DFT results

When orthorhombic Ta₃B₄ [Immm] is calculated with optB88-vdW//rev-vdW-DF2 (remark: not checked against measurements), the energy of formation is -0.72 eV per atom.
We ran a collision-limit estimate on CCSD(T)//PBE0-D3(BJ) on the gas-phase reaction Zn(iBu)2 → Zn(iBu) + iBu (remark: not checked against measurements) and found that its log10 of an upper bound on the high-pressure rate constant in s⁻¹ (200 °C) is -13.1, its log10 of an upper bound on the high-pressure rate constant in s⁻¹ (300 °C) is -7.2 and its log10 of an upper bound on the high-pressure rate constant in s⁻¹ (400 °C) is -3.0.
We ran r²SCAN ΔSCF on r²SCAN+rVV10 geometries on a surface O atom (bonded to 2 Hf, and to Si of the adsorbate; 0.6 Å below the adsorbate-free surface's top heavy atom) beside intact adsorbed (3-aminopropyl)triethoxysilane on monoclinic HfO₂(1̄11) hydroxylated to 2.3 bridged and 2.3 terminal OH groups/nm² (coverage 0.76 per nm²) (remark: its lab check passed, but had no case like this; partly dissociated, with a bond stretched by over 18%; a bond of the surface opens) and found that its core-level O 1s binding energy (from the vacuum level of the adsorbate-free surface, calibrated to one measured line) is 535.58 eV, its core-level O 1s binding-energy shift (relative to the substrate's own line) is 0.37 eV, its initial-state part of the O 1s shift (relative to the substrate's own line) is -0.12 eV and its final-state (screening) part of the O 1s shift (relative to the substrate's own line) is 0.49 eV.
We ran DFT-PBEsol on fcc Rh Σ5 (001) twist grain boundary containing Mg (one solute atom per 0.72 nm²) (remark: only its sign in r2SCAN was checked against measurements) and found that its Rice-Wang change in the work of separation per solute atom (negative if embrittling) (solute at its most stable site on either fracture surface) is -0.48 eV.
We ran transition-state theory on HSE06-D3(BJ)//r²SCAN+rVV10 with a ωB97M-V cluster correction on the reaction C-H* + HfCl4 → C-HfCl3* + HCl (ligand exchange on a hydrogen-ended surface) on diamond(111), with one H on each top C atom (0.88 nm² cell) (remark: not checked against measurements) and found that its log10 of the rate constant of crossing the barrier in s⁻¹ (from the adsorbed state, 300 °C) is -18.4 and its log10 of the rate constant of crossing the barrier in s⁻¹ (from the adsorbed state, 400 °C) is -13.8.
When a Ti atom (bonded to 6 N at 2.11 to 2.17 Å; 4.3 Å into the electrode from the electrode's outer plane) in a stack of TiN(001)/a-Al₂O₃/TiN(001) MIM structure with 5.2 added oxygen atoms per nm² is calculated with DFT-r2SCAN (remark: one small model of the interface; the stack has a lower, rebuilt form), the Bader charge of Ti (ground state) is 1.80 e.
When the reaction Ru(C6H6)(tmm)* + O* → Ru(C6H6)* + CH2C(CH2)CH2O* on Ru(0001) (tmm: trimethylenemethane) is calculated with harmonic transition-state theory on rev-vdW-DF2 (remark: this method missed its lab check on barriers; only an estimate, as no saddle converged), the log10 of the forward rate constant in s⁻¹ (200 °C, per site at unit coverages) is 5.1, the log10 of the forward rate constant in s⁻¹ (300 °C, per site at unit coverages) is 6.3, the log10 of the forward rate constant in s⁻¹ (400 °C, per site at unit coverages) is 7.1 and the log10 of the backward rate constant in s⁻¹ (300 °C, per site at unit coverages) is -7.0.
When wurtzite AlN with 50% Sc on the cation sublattice ((0001) film at +2% biaxial strain, one quasi-random Al24Sc24N48 cell) is calculated with r²SCAN+rVV10 (remark: this method missed its lab check), the electromechanical coupling kt² is 54.2 %.